Simulation summary

crystal  symmetry  system  functional  remark  surface energy γ [J m-2]
KAgF5  C2/m  (100) surface, 12.7 Å film  mBEEF  doubtful: it includes the strain energy of another functional's geometry  0.18
NiSn2  Pnma  (010) surface, 4.0 Å film  r2SCAN meta-GGA  -  0.85
MoRu2  P63/mmc  (0001) surface, 19.6 Å film  MACE-MPA-0 (machine-learned potential)  -  2.10
TlScGeBr6  P312  (11-20) surface plane, 3.5 Å thin film  HISS+SOC  doubtful: it includes the strain energy of another functional's geometry  0.13
Ga3Ni2RhZr3  P-62m  (10-10) surface plane, 17.9 Å thin film  r2SCAN+rVV10  -  2.54
Al4GaFe5  P4/mmm  (110) surface plane, 8.1 Å thin film  r2SCAN meta-GGA  doubtful: the reference from which the result counts may be unsound  1.08
Ni4LaSi2  I4/mcm  (101) surface plane, 12.8 Å thin film  HSE06 hybrid DFT  doubtful: it includes the strain energy of another functional's geometry  1.57
Ni2CoIrSc4  R-3m  (11-20) surface plane, 4.4 Å thin film  r2SCAN meta-GGA  -  1.55
SnAl2Sr3Ge  Imm2  (100) surface plane, 8.7 Å thin film  r2SCAN meta-GGA  -  0.87
TiSc4N4  I4/m  (100) surface plane, 3.5 Å thin film  r2SCAN meta-GGA  -  1.83
W4TaTi3  Cmm2  (100) surface plane, 6.3 Å thin film  HISS  doubtful: it includes the strain energy of another functional's geometry  3.24
Ir5Ti6  Cmmm  (010) surface plane, 12.7 Å thin film  DFT (PBEsol)  -  2.16